Calculated properties

trirutile-type nickel tantalate, point defect As_Ni, substituted fraction x = 1/4 by AM05 => net spin moment of the cell 5 μB, largest spin moment on one atom 1.402 μB